First-principles data

## UPH in #187
r²SCAN results
saturation magnetisation μ_0M_s: 0.49 T
degree of spin polarisation at the Fermi energy: 85 %

## Sr$_{3}$AgAl$_{3}$Ge$_{2}$ in #189
r²SCAN results
interband imaginary permittivity ε″ at 0.5 eV: 10
interband imaginary permittivity ε″ at 0.75 eV: 15
interband imaginary permittivity ε″ at 1 eV: 36
interband imaginary permittivity ε″ at 1.25 eV: 37
interband imaginary permittivity ε″ at 1.5 eV: 25
interband imaginary permittivity ε″ at 2 eV: 29

## ZnInGaTe$_{2}$Se$_{2}$ in #5
r²SCAN+rVV10 results
electric field gradient V$_{zz}$ at Te: -28.5 ×10²¹ V/m²
asymmetry parameter of the electric field gradient at Te: 0.48
electric field gradient V$_{zz}$ at Se: -19.6 ×10²¹ V/m²
asymmetry parameter of the electric field gradient at Se: 0.39

## SrAu in #62
r²SCAN results
first-neighbor distance r(Au–Au): 2.96 Å
NN Sr–Au separation: 3.26 Å

## Y$_{2}$CoPdAl$_{4}$ in #38
r²SCAN results
stiffness matrix element C$_{11}$: 154 GPa
stiffness matrix element C$_{12}$: 86.2 GPa
stiffness matrix element C$_{13}$: 57.3 GPa
stiffness matrix element C$_{22}$: 174 GPa
stiffness matrix element C$_{23}$: 66.6 GPa
stiffness matrix element C$_{33}$: 123 GPa

## Ni2FeTi3(PO4)6 in R3
r²SCAN+U shifted to the HSE06 gap results
long-wavelength refractive index: 1.95
high-frequency dielectric constant: 3.81
optical constant n at 589 nm: 1.90
long-wavelength birefringence: 0.166
birefringence at a wavelength of 589 nm: 0.054
threshold energy for direct absorption of 1 per micrometer: 0.97 eV

## NiFe(BO$_{3}$)$_{2}$ in #148
r²SCAN+U results
Ni 3d partial density of states at the Fermi level per eV per Ni atom: 0.27
Fe 3d partial density of states at the Fermi level per eV per Fe atom: 0.11
B 2p partial density of states at the Fermi level per eV per B atom: 0.004
O 2p partial density of states at the Fermi level per eV per O atom: 0.22

## RbPaSe$_{2}$Cl in #11
HSE06 results
computed lowest direct bandgap: 2.34 eV

## SrRh$_{2}$B$_{2}$N in #139
r²SCAN results
electric field gradient V$_{zz}$ at B: -1.25 ×10²¹ V/m²
asymmetry parameter of the electric field gradient at B: 0.00
B quadrupolar coupling constant C$_{Q}$ (absolute value): 1.23 MHz
highest nuclear quadrupole resonance frequency of boron: 0.615 MHz
electric field gradient V$_{zz}$ at N: 0.83 ×10²¹ V/m²
asymmetry parameter of the electric field gradient at N: 0.00

## CsRbCo2Cl8 in P-1
HSE06 results
computed band gap: 2.58 eV

## LiAg$_{2}$Bi$_{3}$S$_{6}$ in #12
r²SCAN shifted to the HSE06 gap + SOC results
refractive index n$_{b}$ at 589 nm: 4.54
n(589 nm) at 25° from the a axis: 4.61
refractive index at 589 nm at 14° to the c axis: 4.72

## Pb2MgBr6 in C2/m
r²SCAN+rVV10 shifted to the HSE06 gap results
long-wavelength refractive index: 2.19
high-frequency dielectric constant: 4.78
optical constant n at 589 nm: 2.28
long-wavelength birefringence: 0.040
birefringence at a wavelength of 589 nm: 0.047
reciprocal dispersive power: 17

## Sr$_{3}$TeO$_{6}$ in #14
r²SCAN results
number of electrons in occupied 5s states per Te atom: 0.7
Te 5s-band center vs. VBM (occupied states): -8.47 eV
number of electrons in occupied 5p states per Te atom: 1.2
Te 5p-band center vs. VBM (occupied states): -4.56 eV
number of electrons in occupied 2p states per O atom: 5.2
O 2p-band center vs. VBM (occupied states): -1.65 eV

## CmHP$_{4}$O$_{12}$ in #2
r²SCAN results
Cm magnetic moment: 6.46 μB

## LiTlGeF6 in P312
r²SCAN results
conduction-band effective mass: 0.93 m₀

## Gd$_{5}$In$_{3}$ in #140
r²SCAN results
ΔH$_{f}$: -0.51 eV atom⁻¹